Relaxed structures from a DFT study of these cases:
- an N vacancy with added F near the interface of Si3N4 on the polar faces of GaN
- an N vacancy near the interface of Si3N4 on the polar faces of GaN

They can include metastable forms and reference structures, such as a clean host or a free molecule. Learned potentials proposed many of the starting structures, and made any amorphous part.

A periodic cell (FGa75H21N145Si50), relaxed in r2SCAN:
292
Lattice="11.4786 0 0 -0.4415 11.4701 0 -0.2932 -0.2245 23.9293" pbc="T T T"
H 7.195 10.33 0.025
N 10.165 1.224 0.439
N 0.038 6.621 0.551
N 9.193 4.401 0.68
N 6.993 1.968 0.802
N 3.844 2.712 0.843
N 0.765 3.556 0.841
N 6.133 4.979 0.754
N 2.167 8.858 0.833
N 10.538 9.633 0.782
N 4.314 11.091 0.793
N 1.688 0.431 0.852
N 3.057 5.777 0.865
N 8.302 7.356 0.917
N 5.261 8.078 0.891
N 7.412 10.407 1.009
Ga 8.741 2.498 1.239
Ga 10.133 7.837 1.341
Ga 9.228 10.972 1.306
Ga 0.4 1.675 1.362
Ga 5.693 3.176 1.409
Ga 10.955 4.872 1.417
Ga 7.847 5.56 1.446
Ga 4.753 6.261 1.407
Ga 1.785 7.031 1.367
Ga 0.838 10.182 1.385
Ga 6.53 0.281 1.461
Ga 3.376 0.901 1.457
Ga 2.584 4.085 1.461
Ga 3.915 9.339 1.494
Ga 6.996 8.617 1.55
N 0.344 1.755 3.339
N 8.783 2.521 3.265
N 10.958 4.846 3.338
N 10.094 7.856 3.307
N 9.205 10.949 3.291
N 6.52 0.212 3.41
N 3.464 0.961 3.409
N 5.643 3.276 3.371
N 2.561 4.017 3.407
N 7.862 5.561 3.371
N 4.803 6.33 3.383
N 1.684 7.102 3.352
N 3.898 9.376 3.414
N 0.802 10.133 3.362
N 6.987 8.624 3.458
Ga 1.669 0.464 3.981
Ga 10.074 1.252 3.978
Ga 7 2.013 3.959
Ga 3.889 2.751 4.028
Ga 0.793 3.527 3.992
Ga 9.199 4.283 3.976
Ga 6.09 5.046 4.019
Ga 3.013 5.822 3.986
Ga -0.061 6.617 4.013
Ga 8.336 7.347 4.008
Ga 2.11 8.874 4.021
Ga 10.514 9.659 3.965
Ga 7.44 10.438 4
Ga 5.215 8.096 4.059
Ga 4.33 11.168 4.057
N 10.062 1.252 5.942
N 6.98 2.012 5.934
N 0.789 3.547 5.948
N 9.194 4.304 5.931
N 10.499 9.671 5.927
N 1.665 0.486 5.956
N 3.879 2.772 5.981
N 6.09 5.059 5.965
N 2.998 5.836 5.955
N -0.082 6.612 5.962
N 8.315 7.367 5.951
N 5.198 8.119 5.997
N 2.108 8.9 5.97
N 7.421 10.435 5.955
N 4.318 11.179 6.001
Ga 6.53 0.233 6.598
Ga 3.428 0.992 6.613
Ga 0.349 1.768 6.594
Ga 8.736 2.524 6.577
Ga 5.649 3.272 6.594
Ga 2.555 4.057 6.604
Ga 10.958 4.822 6.588
Ga 7.859 5.578 6.563
Ga 4.758 6.325 6.612
Ga 1.691 7.119 6.609
Ga 10.075 7.898 6.588
Ga 6.975 8.645 6.576
Ga 3.866 9.395 6.624
Ga 0.782 10.175 6.602
Ga 9.183 10.94 6.585
N 8.719 2.542 8.534
N 10.964 4.842 8.543
N 7.845 5.598 8.502
N 10.069 7.927 8.536
N 6.955 8.653 8.523
N 9.16 10.953 8.541
N 6.504 0.228 8.569
N 3.425 1.003 8.568
N 0.34 1.79 8.558
N 5.636 3.272 8.551
N 2.551 4.069 8.569
N 4.754 6.322 8.563
N 1.691 7.146 8.562
N 3.848 9.39 8.57
N 0.77 10.19 8.568
Ga 9.179 4.345 9.126
Ga 8.297 7.384 9.123
Ga 1.658 0.504 9.207
Ga 10.047 1.268 9.159
Ga 6.96 2.014 9.181
Ga 3.864 2.788 9.216
Ga 0.802 3.566 9.229
Ga 6.097 5.053 9.168
Ga 2.98 5.853 9.234
Ga -0.08 6.651 9.151
Ga 5.191 8.117 9.165
Ga 10.486 9.711 9.226
Ga 7.398 10.424 9.169
Ga 4.275 11.165 9.197
Ga 2.083 8.93 9.262
N 8.303 7.404 11.04
N 1.645 0.545 11.141
N 10.015 1.286 11.101
N 9.182 4.388 11.052
N 6.112 5.01 11.121
N -0.076 6.703 11.078
N 5.195 8.081 11.099
N 7.36 10.424 11.149
N 6.962 1.99 11.173
N 3.86 2.795 11.177
N 0.801 3.599 11.229
N 2.961 5.881 11.194
N 2.041 8.978 11.245
N 10.434 9.777 11.214
N 4.236 11.109 11.154
Ga 6.431 0.198 11.666
Ga 8.752 2.615 11.681
Ga 10.946 4.934 11.66
Ga 7.844 5.65 11.734
Ga 10.05 7.943 11.725
Ga 6.954 8.606 11.715
Ga 3.404 0.995 11.822
Ga 0.304 1.791 11.789
Ga 5.628 3.244 11.774
Ga 4.772 6.285 11.754
Ga 9.065 11.036 11.793
Ga 2.578 4.106 11.941
Ga 1.643 7.178 11.864
Ga 3.857 9.268 11.859
Ga 0.706 10.306 11.95
H 0.146 1.55 13.326
H 3.554 1.007 13.408
N 8.959 2.971 13.533
N 6.046 -0.013 13.607
N 10.837 5.248 13.602
N 8.116 5.791 13.641
N 5.094 6.062 13.63
N 9.994 7.864 13.628
N 6.978 8.304 13.608
H 4.903 10.713 13.667
N 2.973 4.274 13.816
N 1.372 7.371 13.802
N 4.038 8.583 13.754
N 9.006 -0.022 13.903
N 5.582 3.095 13.886
H 0.032 4.582 14.02
H 6.564 3.347 14.062
Si 9.187 4.59 14.091
Si 8.403 7.439 14.157
Si 5.467 7.632 14.209
Si -0.219 6.901 14.297
H 0.474 2.648 14.427
Si 4.584 4.636 14.372
Si 0.603 10.831 14.432
H 9.299 10.907 14.411
Si 5.588 1.384 14.722
Si 8.874 1.713 14.67
Si 2.619 8.184 14.658
F 2.005 9.828 14.707
Si 6.993 11.144 14.674
N 0.581 3.38 15.132
N 7.283 1.352 15.224
N 1.514 0.755 15.345
Si 2.218 3.836 15.282
N 10.793 10.516 15.574
N 9.243 4.289 15.749
N 10.14 1.78 15.842
N 3.395 2.603 15.827
N 4.688 0.384 15.947
N 5.727 7.609 15.929
N 8.508 7.844 15.865
N -0.351 6.769 16.028
N 6.626 10.139 15.952
N 4.713 4.748 16.099
Si -0.079 0.706 16.22
Si 10.656 3.407 16.165
Si 2.967 1.014 16.28
N 2.863 7.939 16.329
H 9.103 5.069 16.38
N 1.992 5.201 16.402
Si 7.074 8.539 16.463
Si 9.86 7.589 16.906
Si 4.522 3.251 16.986
Si 4.457 7.858 16.997
Si 5.309 10.8 16.971
H 6.486 2.068 17.125
Si 3.486 5.345 17.226
Si 0.543 5.715 17.159
Si -0.082 10.152 17.236
N 1.557 10.272 17.275
N -0.371 4.166 17.606
N 4.363 9.495 17.622
N 5.712 2.316 17.74
H 6.865 6.01 17.839
Si 2.616 9.166 17.752
N -0.163 0.265 17.895
N 2.516 1.352 17.897
N 10.463 8.908 17.882
N 9.448 6.421 18.087
N 6.899 0.084 18.191
N 3.502 3.941 18.195
N 4.165 6.601 18.158
N 7.145 8.722 18.171
H 2.126 0.542 18.36
N 0.673 6.691 18.609
H 8.76 2.102 18.68
Si 7.982 5.959 18.795
Si 2.673 2.686 18.937
Si 7.426 10.318 18.895
Si 10.101 3.844 19.048
N 9.686 2.163 19.093
Si 5.939 1.225 19.173
N 8.393 4.385 19.333
Si 10.411 0.635 19.351
Si 10.622 6.477 19.372
N 2.239 8.734 19.456
N 9.039 10.621 19.475
Si 10.199 9.266 19.58
Si 6.552 8.084 19.742
Si 4.332 6.216 19.872
N 5.011 -0.12 19.97
N 1.327 2.981 19.99
Si 1.666 7.193 19.994
N 3.859 2.239 20.087
N 10.964 4.934 20.077
N 5.475 4.843 20.184
N 2.616 5.782 20.316
N 7.553 6.819 20.253
N 9.95 7.754 20.291
N 4.955 7.87 20.322
N 6.686 9.716 20.331
N 6.442 2.425 20.381
Si 7.146 4.001 20.436
N 2.183 0.272 20.529
Si 1.158 4.604 20.633
N 0.032 9.85 20.571
Si 1.773 10.008 20.604
Si 3.81 0.697 20.808
Si 4.929 3.309 20.754
Si 4.822 9.686 20.836
N 11.017 0.895 21.114
Si 1.157 1.546 21.065
H -0.342 10.66 21.082
Si 8.752 7.353 21.458
H 0.202 8.189 21.519
N 0.735 7.321 21.586
N 3.185 9.848 21.721
Si 7.309 10.06 21.927
N 8.396 0.255 22.132
N 7.385 4.275 22.175
N 0.794 4.794 22.338
N 8.256 8.714 22.327
N 4.53 3.605 22.405
N 9.579 6 22.356
N 5.578 10.124 22.428
H 7.588 0.8 22.456
N 4.115 0.922 22.482
Si 9.83 1.232 22.474
N 10.138 3.006 22.514
H 5.505 6.098 22.548
N 1.691 2.262 22.551
Si -0.139 6.205 22.661
Si 8.989 4.376 22.831
Si 5.799 4.701 22.929
Si 0.394 3.318 23.048
Si 4.091 10.812 22.974
Si 3.443 2.382 23.051
H 1.935 8.633 23.741
H 10.171 9.389 23.69
H 7.96 7.298 23.835
H 5.003 7.912 23.8

A periodic cell (FGa75H21N145Si50, charge +1, net moment 1 μB), relaxed in r2SCAN:
292
Lattice="11.4786 0 0 -0.4415 11.4701 0 -0.2932 -0.2245 23.9293" pbc="T T T"
H 7.198 10.324 0.029
N 10.158 1.228 0.445
N 0.032 6.625 0.549
N 9.184 4.4 0.692
N 1.682 0.434 0.845
N 6.986 1.97 0.796
N 3.836 2.713 0.849
N 0.759 3.562 0.842
N 6.125 4.981 0.765
N 2.162 8.861 0.832
N 10.533 9.636 0.781
N 4.302 11.095 0.796
N 3.053 5.78 0.86
N 8.297 7.355 0.924
N 5.257 8.081 0.891
N 7.407 10.409 1.013
Ga 8.732 2.5 1.249
Ga 10.127 7.84 1.342
Ga 9.223 10.972 1.309
Ga 0.397 1.678 1.362
Ga 5.688 3.175 1.414
Ga 10.948 4.874 1.42
Ga 4.746 6.265 1.411
Ga 1.782 7.033 1.365
Ga 0.834 10.184 1.383
Ga 6.525 0.283 1.458
Ga 3.366 0.903 1.462
Ga 2.579 4.091 1.463
Ga 7.84 5.561 1.456
Ga 3.911 9.339 1.494
Ga 6.99 8.617 1.553
N 0.344 1.755 3.338
N 8.781 2.519 3.268
N 10.956 4.844 3.338
N 1.684 7.1 3.349
N 10.093 7.856 3.306
N 9.205 10.948 3.291
N 6.521 0.213 3.406
N 3.463 0.961 3.411
N 5.644 3.273 3.373
N 2.561 4.016 3.405
N 7.862 5.559 3.378
N 4.804 6.328 3.383
N 3.899 9.374 3.413
N 0.802 10.133 3.36
N 6.988 8.623 3.458
Ga 1.669 0.463 3.978
Ga 10.074 1.251 3.974
Ga 7 2.011 3.961
Ga 3.89 2.751 4.024
Ga 0.793 3.527 3.989
Ga 9.199 4.281 3.978
Ga 6.089 5.044 4.02
Ga 3.015 5.82 3.981
Ga -0.062 6.614 4.005
Ga 8.336 7.345 4.006
Ga 2.111 8.872 4.014
Ga 10.515 9.657 3.961
Ga 7.439 10.437 3.997
Ga 4.333 11.168 4.049
Ga 5.217 8.093 4.054
N 10.067 1.251 5.937
N 6.987 2.009 5.937
N 0.795 3.544 5.944
N 9.198 4.299 5.934
N 3.008 5.827 5.949
N 8.318 7.361 5.949
N 10.503 9.665 5.926
N 1.671 0.482 5.956
N 3.886 2.771 5.977
N 6.095 5.055 5.966
N -0.08 6.604 5.953
N 5.208 8.112 5.991
N 2.115 8.894 5.967
N 7.425 10.431 5.952
N 4.328 11.178 5.993
Ga 6.538 0.231 6.594
Ga 3.44 0.99 6.597
Ga 0.352 1.768 6.581
Ga 8.742 2.52 6.577
Ga 5.655 3.269 6.593
Ga 2.561 4.05 6.598
Ga 10.962 4.816 6.584
Ga 7.863 5.573 6.561
Ga 4.765 6.321 6.607
Ga 1.695 7.103 6.584
Ga 10.078 7.887 6.573
Ga 6.983 8.641 6.57
Ga 3.882 9.392 6.6
Ga 0.788 10.17 6.587
Ga 9.185 10.94 6.571
N 0.348 1.789 8.547
N 8.733 2.535 8.538
N 10.972 4.832 8.543
N 7.853 5.589 8.503
N 1.697 7.115 8.534
N 10.073 7.907 8.523
N 6.969 8.649 8.521
N 3.877 9.388 8.544
N 9.166 10.953 8.53
N 6.516 0.226 8.57
N 3.447 1.002 8.554
N 5.648 3.269 8.553
N 2.562 4.057 8.567
N 4.764 6.319 8.562
N 0.783 10.179 8.571
Ga 9.188 4.338 9.125
Ga -0.072 6.637 9.141
Ga 8.302 7.372 9.119
Ga 1.68 0.522 9.157
Ga 10.064 1.262 9.159
Ga 6.973 2.012 9.179
Ga 3.879 2.785 9.213
Ga 0.812 3.56 9.228
Ga 6.105 5.049 9.166
Ga 2.991 5.838 9.221
Ga 5.207 8.112 9.157
Ga 2.125 8.886 9.175
Ga 10.472 9.69 9.17
Ga 7.409 10.421 9.164
Ga 4.29 11.162 9.185
N 8.309 7.397 11.04
N 1.677 0.536 11.109
N 10.047 1.275 11.106
N 9.193 4.384 11.055
N 6.118 5.012 11.125
N -0.069 6.691 11.074
N 5.207 8.086 11.097
N 7.388 10.422 11.149
N 4.255 11.109 11.146
N 6.981 1.993 11.177
N 3.874 2.79 11.179
N 0.816 3.583 11.232
N 2.973 5.871 11.185
N 2.1 8.911 11.156
N 10.442 9.752 11.181
Ga 0.776 10.222 11.537
Ga 6.456 0.198 11.656
Ga 8.777 2.606 11.679
Ga 10.958 4.919 11.66
Ga 7.852 5.642 11.734
Ga 4.78 6.291 11.743
Ga 10.052 7.922 11.723
Ga 6.967 8.607 11.71
Ga 3.429 0.991 11.829
Ga 0.331 1.772 11.813
Ga 5.642 3.247 11.773
Ga 1.652 7.15 11.848
Ga 3.876 9.281 11.84
Ga 9.092 11.033 11.797
Ga 2.591 4.101 11.936
H 0.262 1.536 13.347
H 3.562 1.016 13.406
N 9.021 2.96 13.529
F 0.805 10.374 13.501
N 6.086 0.013 13.603
N 10.845 5.255 13.61
N 8.11 5.777 13.65
N 5.067 6.12 13.627
N 9.968 7.864 13.627
N 6.964 8.322 13.608
H 4.925 10.756 13.671
N 2.972 4.316 13.815
N 1.353 7.381 13.793
N 3.987 8.666 13.761
N 9.056 -0.03 13.906
N 5.603 3.135 13.907
H 0.043 4.593 14.022
H 6.581 3.412 14.074
Si 9.198 4.583 14.092
Si 8.378 7.434 14.159
Si 5.437 7.686 14.209
Si -0.246 6.913 14.303
H 0.503 2.634 14.423
Si 4.58 4.688 14.379
H 9.368 10.911 14.405
Si 5.669 1.422 14.71
Si 8.938 1.703 14.666
Si 2.559 8.248 14.665
Si 7.034 11.152 14.671
N 0.606 3.353 15.146
N 7.344 1.365 15.22
Si 0.982 10.415 15.221
Si 2.215 3.889 15.28
N 1.637 0.645 15.471
N 9.254 4.264 15.747
N 10.754 10.521 15.665
N 3.412 2.703 15.836
N 4.731 0.46 15.932
N 10.193 1.761 15.86
N 5.717 7.65 15.922
N 8.482 7.844 15.871
N -0.384 6.785 16.039
N 6.628 10.168 15.957
N 4.713 4.831 16.108
Si -0.012 0.7 16.226
Si 10.675 3.396 16.173
Si 3.067 1.136 16.28
N 2.875 7.883 16.319
H 9.088 5.028 16.391
N 1.966 5.228 16.411
Si 7.063 8.566 16.466
Si 9.805 7.558 16.927
N 1.332 9.921 16.946
Si 4.552 3.338 16.998
Si 4.465 7.885 17
Si 5.307 10.842 16.963
H 6.501 2.119 17.147
Si 3.459 5.396 17.232
Si 0.512 5.727 17.167
Si -0.322 10.126 17.309
N -0.375 4.173 17.611
N 4.278 9.555 17.555
N 5.718 2.37 17.748
Si 2.559 9.095 17.683
H 6.835 6.005 17.849
N 2.598 1.331 17.912
N -0.106 0.261 17.969
N 10.306 8.879 17.965
N 9.414 6.392 18.105
N 6.869 0.112 18.198
N 3.496 3.979 18.201
N 4.151 6.643 18.172
N 7.093 8.749 18.175
H 2.063 0.582 18.327
N 0.63 6.72 18.607
H 8.735 2.104 18.724
Si 7.943 5.949 18.815
Si 2.694 2.698 18.94
Si 7.39 10.345 18.909
Si 10.085 3.853 19.049
N 9.683 2.17 19.082
Si 5.904 1.256 19.187
Si 10.401 0.651 19.395
N 8.376 4.383 19.355
Si 10.588 6.479 19.391
N 2.149 8.802 19.394
N 9.004 10.651 19.504
Si 10.126 9.266 19.666
Si 6.526 8.1 19.753
Si 4.314 6.235 19.886
N 4.991 -0.113 19.972
N 1.338 2.993 19.982
Si 1.625 7.225 19.98
N 3.877 2.244 20.081
N 10.954 4.938 20.077
N 5.456 4.858 20.195
N 2.59 5.821 20.3
N 7.518 6.827 20.261
N 9.917 7.739 20.334
N 4.923 7.896 20.324
N 6.664 9.731 20.342
N 6.433 2.433 20.402
N 2.159 0.29 20.515
Si 7.137 4.003 20.462
Si 1.148 4.618 20.629
N -0.01 9.861 20.614
Si 1.736 10.033 20.62
Si 3.791 0.702 20.809
Si 4.921 3.324 20.775
Si 4.798 9.703 20.841
N 11.005 0.912 21.129
Si 1.144 1.567 21.067
H -0.37 10.684 21.117
Si 8.713 7.342 21.488
H 0.181 8.204 21.535
N 0.72 7.338 21.58
N 3.152 9.856 21.713
Si 7.281 10.072 21.941
N 8.379 0.263 22.149
N 7.37 4.283 22.192
N 0.785 4.804 22.333
N 8.223 8.719 22.333
N 4.513 3.615 22.418
N 9.561 5.998 22.369
N 5.547 10.133 22.431
H 7.576 0.806 22.49
N 4.088 0.927 22.481
Si 9.813 1.24 22.5
N 1.68 2.276 22.549
N 10.125 3.013 22.521
H 5.491 6.105 22.56
Si -0.152 6.213 22.664
Si 8.976 4.376 22.849
Si 5.785 4.71 22.946
Si 4.064 10.819 22.981
Si 3.428 2.388 23.061
Si 0.383 3.33 23.051
H 1.931 8.635 23.74
H 10.169 9.394 23.689
H 7.947 7.29 23.843
H 4.998 7.912 23.801

A periodic cell (FGa75H21N145Si50, charge +1, net moment 1 μB), relaxed in r2SCAN:
292
Lattice="11.4786 0 0 -0.4415 11.4701 0 -0.2932 -0.2245 23.9293" pbc="T T T"
H 7.217 10.319 0.029
N 10.156 1.227 0.449
N 0.032 6.627 0.543
N 9.182 4.4 0.691
N 1.681 0.433 0.848
N 6.986 1.967 0.798
N 3.834 2.709 0.846
N 0.759 3.563 0.841
N 6.123 4.977 0.762
N 2.161 8.86 0.835
N 10.533 9.636 0.785
N 4.297 11.09 0.789
N 3.052 5.777 0.863
N 8.298 7.355 0.926
N 5.257 8.079 0.895
N 7.408 10.407 1.016
Ga 8.73 2.499 1.253
Ga 10.129 7.84 1.344
Ga 9.224 10.972 1.317
Ga 0.397 1.679 1.365
Ga 5.686 3.172 1.415
Ga 10.948 4.875 1.42
Ga 4.747 6.263 1.413
Ga 1.781 7.032 1.365
Ga 0.835 10.184 1.389
Ga 6.522 0.279 1.455
Ga 3.366 0.9 1.464
Ga 2.579 4.088 1.465
Ga 7.839 5.56 1.455
Ga 3.911 9.338 1.499
Ga 6.991 8.616 1.557
N 0.348 1.754 3.342
N 8.785 2.517 3.271
N 10.96 4.844 3.34
N 10.098 7.856 3.308
N 9.209 10.948 3.298
N 6.522 0.21 3.407
N 3.466 0.959 3.414
N 5.646 3.271 3.375
N 2.564 4.014 3.409
N 7.865 5.558 3.377
N 4.807 6.327 3.386
N 1.687 7.101 3.351
N 3.901 9.375 3.417
N 0.806 10.134 3.366
N 6.992 8.623 3.463
Ga 1.673 0.463 3.987
Ga 10.08 1.251 3.983
Ga 7.004 2.009 3.963
Ga 3.893 2.748 4.031
Ga 0.797 3.525 3.995
Ga 9.203 4.28 3.979
Ga 6.093 5.042 4.021
Ga 3.017 5.82 3.984
Ga -0.057 6.615 4.011
Ga 8.341 7.344 4.007
Ga 2.114 8.872 4.022
Ga 10.52 9.657 3.969
Ga 7.444 10.438 4.002
Ga 5.22 8.093 4.059
Ga 4.335 11.168 4.059
N 10.079 1.25 5.948
N 6.997 2.007 5.94
N 9.206 4.296 5.935
N 10.513 9.668 5.934
N 1.678 0.482 5.965
N 3.892 2.766 5.985
N 0.803 3.54 5.954
N 6.103 5.052 5.966
N 3.011 5.829 5.953
N -0.07 6.605 5.96
N 8.329 7.361 5.95
N 5.213 8.114 5.997
N 2.12 8.897 5.975
N 7.435 10.434 5.957
N 4.332 11.178 6.005
Ga 6.545 0.229 6.601
Ga 3.441 0.988 6.617
Ga 0.364 1.763 6.602
Ga 8.752 2.517 6.584
Ga 5.663 3.265 6.594
Ga 2.569 4.051 6.603
Ga 10.97 4.816 6.586
Ga 7.873 5.572 6.559
Ga 4.772 6.319 6.603
Ga 1.704 7.109 6.598
Ga 10.089 7.89 6.58
Ga 6.993 8.642 6.568
Ga 3.884 9.391 6.614
Ga 0.796 10.173 6.604
Ga 9.197 10.94 6.586
N 8.749 2.53 8.547
N 10.984 4.833 8.543
N 7.868 5.588 8.5
N 10.089 7.916 8.53
N 6.985 8.65 8.516
N 9.184 10.955 8.547
N 6.526 0.223 8.576
N 3.444 0.996 8.581
N 0.368 1.781 8.575
N 5.658 3.261 8.553
N 2.574 4.06 8.57
N 4.777 6.313 8.555
N 1.711 7.13 8.552
N 3.879 9.384 8.563
N 0.793 10.186 8.587
Ga 9.201 4.338 9.126
Ga -0.06 6.64 9.142
Ga 8.318 7.374 9.113
Ga 5.224 8.105 9.143
Ga 1.684 0.507 9.221
Ga 10.082 1.263 9.185
Ga 6.986 2.009 9.183
Ga 3.888 2.784 9.217
Ga 0.824 3.561 9.231
Ga 6.119 5.044 9.157
Ga 3.006 5.842 9.224
Ga 2.121 8.906 9.218
Ga 10.495 9.697 9.201
Ga 7.425 10.419 9.168
Ga 4.3 11.159 9.195
N 8.331 7.395 11.032
N 10.066 1.279 11.143
N 9.209 4.381 11.055
N 6.141 5.001 11.109
N -0.055 6.697 11.073
N 5.24 8.066 11.073
N 1.687 0.522 11.204
N 6.994 1.987 11.181
N 3.885 2.789 11.184
N 0.833 3.603 11.228
N 2.994 5.877 11.189
N 2.097 8.939 11.215
N 10.453 9.758 11.208
N 7.403 10.418 11.151
N 4.269 11.101 11.157
Ga 6.473 0.19 11.654
Ga 8.787 2.609 11.689
Ga 10.971 4.926 11.657
Ga 7.868 5.643 11.723
Ga 4.807 6.277 11.743
Ga 10.067 7.923 11.724
Ga 6.988 8.6 11.703
Ga 0.758 10.226 11.747
Ga 3.46 0.994 11.849
Ga 5.657 3.246 11.767
Ga 1.665 7.151 11.844
Ga 3.916 9.252 11.824
Ga 9.098 11.035 11.82
Ga 0.348 1.803 11.9
Ga 2.601 4.105 11.934
H 3.678 1.06 13.433
N 9.009 2.972 13.541
H 0.444 10.341 13.549
N 6.086 -0.021 13.594
N 10.862 5.263 13.604
N 8.142 5.798 13.629
N 5.155 6.03 13.616
N 10.009 7.879 13.632
N 7.008 8.304 13.599
H 4.942 10.706 13.645
N 4.105 8.509 13.684
N 2.968 4.321 13.813
N 1.375 7.407 13.788
N 9.04 -0.014 13.913
N 5.588 3.101 13.898
H 0.053 4.593 14.012
H 6.563 3.373 14.083
Si 9.209 4.6 14.085
Si 8.421 7.442 14.153
Si 5.519 7.599 14.19
Si -0.213 6.916 14.303
H 0.472 2.635 14.408
Si 4.588 4.643 14.374
H 9.348 10.942 14.44
F 2.311 9.913 14.521
Si 2.697 8.135 14.578
Si 5.62 1.389 14.674
Si 8.894 1.716 14.675
Si 7.022 11.149 14.671
N 0.576 3.357 15.128
Si 0.819 10.524 15.139
N 7.3 1.36 15.211
Si 2.193 3.886 15.267
N 1.536 0.708 15.459
N 9.24 4.308 15.743
N 10.623 10.596 15.677
N 3.378 2.696 15.826
N 4.69 0.451 15.914
N 10.127 1.801 15.894
N 5.733 7.62 15.919
N 8.493 7.85 15.866
N 6.611 10.158 15.948
N -0.382 6.78 16.035
N 4.707 4.805 16.103
Si 10.645 3.426 16.165
Si -0.091 0.748 16.278
Si 3.019 1.133 16.258
N 2.893 7.871 16.251
H 9.08 5.079 16.379
N 1.954 5.22 16.402
Si 7.062 8.559 16.456
N 1.241 9.854 16.78
Si 9.805 7.55 16.924
Si 5.28 10.837 16.943
Si 4.531 3.316 16.989
Si 4.462 7.876 16.98
H 6.469 2.092 17.125
Si 3.453 5.379 17.22
Si 0.505 5.722 17.162
Si -0.366 10.128 17.282
N 4.235 9.554 17.509
N -0.383 4.172 17.609
Si 2.503 9.096 17.574
N 5.696 2.35 17.736
H 6.826 5.999 17.844
N 2.571 1.314 17.898
N -0.109 0.258 17.992
N 10.287 8.878 17.959
N 9.406 6.387 18.101
N 6.848 0.101 18.183
N 3.479 3.965 18.192
N 4.134 6.636 18.152
N 7.079 8.745 18.166
H 2.027 0.577 18.323
N 0.615 6.715 18.595
H 8.737 2.098 18.71
Si 7.933 5.944 18.81
Si 2.677 2.685 18.933
Si 7.372 10.34 18.898
N 9.676 2.165 19.093
Si 10.076 3.849 19.05
Si 5.888 1.248 19.175
N 2.109 8.823 19.318
Si 10.386 0.645 19.418
N 8.367 4.379 19.35
Si 10.577 6.476 19.388
N 8.986 10.648 19.502
Si 6.514 8.095 19.743
Si 10.11 9.264 19.658
Si 4.303 6.232 19.867
Si 1.617 7.236 19.948
N 4.978 -0.119 19.959
N 1.327 2.991 19.979
N 3.866 2.235 20.07
N 10.946 4.936 20.074
N 5.444 4.854 20.183
N 2.579 5.829 20.28
N 7.507 6.824 20.256
N 9.905 7.737 20.328
N 4.908 7.893 20.302
N 6.65 9.727 20.333
N 6.42 2.428 20.39
N 2.144 0.293 20.501
Si 7.128 3.995 20.456
Si 1.142 4.621 20.622
N -0.022 9.86 20.598
Si 1.723 10.035 20.579
Si 3.779 0.694 20.801
Si 4.909 3.32 20.763
Si 4.785 9.7 20.825
N 10.995 0.907 21.139
Si 1.134 1.566 21.067
H -0.379 10.669 21.123
Si 8.702 7.339 21.483
H 0.175 8.206 21.52
N 0.714 7.341 21.559
N 3.136 9.851 21.682
Si 7.266 10.068 21.934
N 8.368 0.259 22.154
N 7.364 4.277 22.187
N 0.782 4.806 22.327
N 8.21 8.716 22.327
N 4.507 3.607 22.41
N 9.556 5.998 22.364
N 5.53 10.122 22.419
H 7.566 0.802 22.495
N 4.074 0.918 22.473
Si 9.804 1.238 22.508
N 1.674 2.274 22.547
N 10.121 3.012 22.521
H 5.484 6.097 22.555
Si -0.154 6.216 22.655
Si 8.971 4.375 22.846
Si 5.779 4.703 22.942
Si 0.379 3.332 23.049
Si 4.05 10.809 22.971
Si 3.423 2.382 23.057
H 1.928 8.637 23.742
H 10.173 9.398 23.693
H 7.948 7.293 23.845
H 5 7.912 23.805
